Simulation summary

r2SCAN ΔSCF on r2SCAN+rVV10 geometries gives a P atom (bonded to 3 O and C) of intact adsorbed BuPO3H2 on Ru(0001)-(2×2) with 0.25 ML of O in hcp sites (surface coverage 0.57 nm⁻²) (remark: not checked against measurements) a core-level P 2p3/2 binding-energy shift (relative to P bonded to 3 O and C in gaseous BuPO3H2, after adding the adsorbate-free surface's work function) of -0.61 eV, an initial-state part of the P 2p3/2 shift (relative to P bonded to 3 O and C in gaseous BuPO3H2, after adding the adsorbate-free surface's work function) of 1.37 eV and a final-state (screening) part of the P 2p3/2 shift (relative to P bonded to 3 O and C in gaseous BuPO3H2, after adding the adsorbate-free surface's work function) of -1.98 eV.